Simulation summary

amorphous HfO2 with 6.7 F atoms/nm², N atom (bonded to 2 H and C, and to Hf of the surface) of intact adsorbed aniline, 0.84 nm⁻² coverage; r²SCAN ΔSCF on r²SCAN+rVV10 geometries (remark: not checked against measurements; one small patch, and a learned potential made the glass; the surface is metastable, as it has a lower form); N 1s core-level shift with respect to N bound to 2 H and C in gaseous aniline 1.30 eV; initial-state part of the N 1s shift (relative to N bonded to 2 H and C in gaseous aniline) 2.46 eV; final-state (screening) part of the N 1s shift (relative to N bonded to 2 H and C in gaseous aniline) -1.16 eV
amorphous In-Ga-Zn oxide (In:Ga:Zn = 1:1:4), H atom (of a hydroxyl; nearest O at 0.971 and 2.39 Å; its O has Zn at 2.06 Å (which has 5 O), In at 2.12 Å (6 O)) at interstitial H (charge -1; as a hydroxyl; nearest metals In at 2.4 Å, Zn at 2.5 Å, In at 2.6 Å, Zn at 2.6 Å and Ga at 3.5 Å); DFT (r2SCAN) (remark: such values missed their lab check, which had only other elements; a learned potential made the glass; it may ionize in a larger cell; metals trap two of the electrons, and in HSE06 such forms are almost never as stable as charge +1); NQCC C_Q for ²H 0.283 MHz; EFG asymmetry parameter η 0.03
low-density amorphous InGaZnO4 (4.75 g/cm³), O atom (bonded to 2 In and 1 Ga; 2.55 Å from the defect) at an O vacancy holding one H (charge +1; as H on metal; the missing O was bonded to 2 In and 1 Ga; nearest metals Ga at 1.7 Å, In at 2.1 Å, Zn at 3.3 Å, In at 3.4 Å and In at 3.6 Å); DFT (r2SCAN) (remark: not checked against measurements; a learned potential made the glass; includes a lasting rearrangement of the glass; without the cell's charged background, about 0.2 eV higher per unit of positive charge; with the core hole its sign may differ); initial-state O 1s core-level binding energy shift relative to the O average in the defect-free film 0.66 eV; initial-state O 1s core-level binding energy shift relative to the same atom in the defect-free structure 0.47 eV
Si–N bond scission (SiN* → N* + Si*) on Si-terminated C54-TiSi2(111); r²SCAN+rVV10//rev-vdW-DF2 (remark: the same calculation in rev-vdW-DF2 missed its lab check); transition-state energy relative to the adsorbed reactant 0.66 eV
alpha-quartz SiO2 [P3221], interstitial Li, charge 0, spin 1/2, about C1 symmetry, nucleus: O with 2 Si at 1.62 to 1.71 Å, 1.71 Å from the atom with the most spin; r²SCAN on HSE06 geometries (remark: this charge is never the stable one; its structure isn't quite that of the measured centre); nuclear quadrupole coupling constant of ¹⁷O -3.65 MHz; spin-up minus spin-down electron count in the atom's Voronoi cell 0.143 electrons
one excess Sb atom in hydrogenated a-SiN at 20 at.% H, q = 0 e, averaged over the simulation cells; PBEsol on r²SCAN geometries (remark: not checked against measurements; the glass is a bond-switching model; a lower path may be missing); diffusion barrier for 10 Å of travel starting at the global-minimum site 3.42 eV
Si0.5Ge0.5(100)-(2×1), with one H on each dimer atom, surface Ge atom (bonded to H, Si and Ge, and to In of the adsorbate; 0.2 Å above the adsorbate-free surface's top heavy atom; one of 2 alike) beside reacted InMe3 (split into CH3In (on Ge) and 2 × CH3 (on Si)), coverage 0.82 per nm²; r²SCAN ΔSCF on r²SCAN+rVV10 geometries (remark: its lab check passed, but had no case like this; one random arrangement of the alloy; a 3p hole stands in for the 3d one; other products may be lower); germanium 3d5/2 ionisation energy referred to the adsorbate-free surface's vacuum level after calibration against a single measured line 33.63 eV; binding energy offset of the germanium 3d5/2 photoemission peak from the substrate's own peak 0.00 eV; Ge 3d5/2 BE shift from the substrate line (initial-state part only) -0.10 eV; Ge 3d5/2 final-state shift vs. the substrate line 0.10 eV
pair of neutral Sr and Hg atoms in vacuum, b = 0 trajectory on the lowest electronic state found, as a function of relative translational energy; scalar-relativistic Hartree-Fock (remark: not checked against measurements); distance of closest approach at 1000 eV 0.725 Å; distance of closest approach at 3000 eV 0.527 Å
clean ruthenium (0001) surface, (tert-butylimido)tris(dimethylamido)tantalum adsorbed on a full inhibitor layer of aniline (bound by aniline → C6H6N* + ½ H2; 1.9 per nm²), lateral cell area 1.57 nm², under 10 Pa of gas; transition-state theory on rev-vdW-DF2//r²SCAN+rVV10 (remark: not checked against measurements; with estimated vibrations); log10(θ) at adsorption-desorption equilibrium for the intact molecule, 250 °C, reactions ignored -7.7
monoclinic HfO2 (P21/c) with uncompensated O vacancies on 3.12% of O sites, in-plane lattice fixed to that of the (001)-oriented polar phase under 0% biaxial strain, own lowest-energy orientation, Hf32O62 supercell; DFT (LDA) (remark: not checked against measurements); tr(ε^S)/3 (static, relative) 17.9; static ε^S33 in the film frame, long axis along the normal and twofold axis in the plane 14.7; orientationally averaged ε∞ 5.59; smallest principal value of εr^S (static) 14.5; intermediate principal low-frequency dielectric constant at constant strain, ionic plus electronic 19.1; largest principal static relative permittivity ε^S 20.2
a-AlF3, reaction AlCl* + F* + SiCl4(g) → AlCl2* + SiFCl3(g) at a top Al atom (originally bonded to 5 F), 1.39 nm² surface cell; rev-vdW-DF2//r²SCAN+rVV10 (remark: not checked against measurements; one site of one small amorphous model); reaction energy of the ligand's uptake -0.04 eV
perovskite NaTaO3, (001) film at -1% biaxial strain, space group Pnma; DFT (LDA) (remark: not checked against measurements); strain-induced energy change ΔE from the zero-stress state 13.6 meV per formula unit; avg. in-plane stress (tensile +, compressive −) -3.1 GPa
OH on a Si(100)-(2×1) slab whose dimers each hold one NH2 and one H, with all NH2 on the same side of the row, adsorbed without dissociation, 0.85/nm²; ωB97M-V//r²SCAN+rVV10 (remark: not checked against measurements; a bond of the surface opens); adsorption energy, defined as E(adsorbate/surface) − E(surface) − E(free adsorbate) -2.82 eV
surface reaction N2H4(ads) + Cl(ads) → NH2NH(ads) + HCl(ads) on Mo(110) bearing 8.9 preadsorbed Cl per nm², surface cell area 1.12 nm²; rev-vdW-DF2 (remark: this method missed its lab check on clean surfaces' barriers; the barrier may be too high, as the path starts above the reactants' lowest state; the layer rearranges into a higher form than its reference, and a lower one may exist; it binds differently on the clean surface; the clean surface's value is doubtful); transition-state destabilisation relative to the clean surface, both energies referenced to the gas (positive = less stable) 1.53 eV
scandium trialuminide [Pm-3m], unsupported 0.47-nm-thick nanosheet with (111) faces, made, thickness 2 ML, temperature 300 K, current direction [1-21]; RPBE on rescaled r²SCAN geometries (remark: not checked against measurements); conductance per unit width in the ballistic limit 5.57 G₀/nm; conductance per unit cross-section in the ballistic limit 0.904 ×10¹⁵ S/m²; ratio of ballistic conductance per cross-sectional area to that of the bulk 1.63; conductivity relative to bulk at the same constant relaxation time 0.826
gaseous ZnCl(NEtMe), name: chloro(ethylmethylamido)zinc; ωB97M-V//ωB97X-D3(BJ); nitrogen 2p content of the orbital vacated by vertical electron removal 75 %; hydrogen 1s content of the orbital vacated by vertical electron removal 18 %; root-mean-square radius of the orbital emptied on vertical ionisation 1.5 Å
bare Ir(111) substrate, ordered monolayer of the thiol C18H38S (R-SH → RS* + ½ H2, R = octadecyl), packing density 3.93 molecules/nm², 1 per supercell; r²SCAN+rVV10 on rev-vdW-DF2 geometries (remark: not checked against measurements); work function Φ of the uncoated substrate 5.63 eV
pair of neutral La and Tl atoms in vacuum, lowest-lying state found, rV(r)/(Z_1Z_2) in atomic units; scalar-relativistic r²SCAN (remark: not checked against measurements); V(r)/[Z₁Z₂e²/(4πε₀r)] at a separation of 0.9 Å 0.00794; V(r)/[Z₁Z₂e²/(4πε₀r)] at a separation of 1 Å 0.00557; V(r)/[Z₁Z₂e²/(4πε₀r)] at a separation of 1.1 Å 0.00393
a-In–Ga–Zn–O with cation ratio In:Ga:Zn = 1:4:1, O atom (bonded to 3 Ga; 3.58 Å from the defect) at an O vacancy holding two H (charge 0; as two H on metals; the missing O was bonded to 3 Ga; nearest metals Ga at 1.8 Å, Ga at 2.0 Å, Ga at 2.4 Å, Ga at 2.8 Å and Zn at 3.2 Å); HSE06 on r²SCAN geometries (remark: such values missed their lab check; a learned potential made the glass); ¹⁷O quadrupole coupling constant (C_Q) 5.66 MHz
EtOH adsorbed on bare Cu2O(111), adsorbed without dissociation, 0.81/nm²; r²SCAN+rVV10; adsorption energy, defined as E(adsorbate/surface) − E(surface) − E(free adsorbate) -1.32 eV
rutile TiO2, (001)-oriented film under +1% biaxial strain, space group I212121, axes of the ideal rutile cell with a ≤ b; DFT-PBEsol (remark: the same calculation in r2SCAN+rVV10 missed its lab check; its symmetry isn't settled; r2SCAN+rVV10 missed a lab check of how strain shifts anatase's soft mode; undoped rutile TiO2 comes out much too soft); soft-mode frequency (E ∥ a) 98 cm⁻¹; ω_soft (E ∥ b) 98 cm⁻¹; frequency of the c-polarised soft phonon 93 cm⁻¹; Δε_soft/ε_ion along a 0.17; soft-mode fraction of the ionic dielectric constant along b 0.17; Δε_soft/ε_ion along c 0.98
pair of neutral Se and Mo atoms in vacuum, lowest state identified, spin-unrestricted SCF; scalar-relativistic r²SCAN (remark: spin-contaminated, so the true ground state's may differ); net number of unpaired electrons at 0.3 Å 0.00; net number of unpaired electrons at 1.2 Å 0.00; net number of unpaired electrons at 1.4 Å 0.00; net number of unpaired electrons at 1.5 Å 0.00; net number of unpaired electrons at 1.6 Å 0.00
reaction SiH2Cl2* → SiHCl2* + H* on Si-terminated ZrSi2(021) (axes c < a < b); r²SCAN+rVV10//rev-vdW-DF2 (remark: not checked against measurements); ΔE_rxn (species adsorbed separately) -1.39 eV
the reaction CH2CHC* → CHCHC* + H* on Mo/Si-terminated tetragonal MoSi2(110); rev-vdW-DF2; stretched C-H bond length in the TS geometry (bond breaking) 1.48 Å; abs(ν_imag) at the TS, rigid slab 1227 cm⁻¹; net adsorbate charge at the transition state from Bader analysis -2.42 e; ZPE correction to Ea,fwd -0.18 eV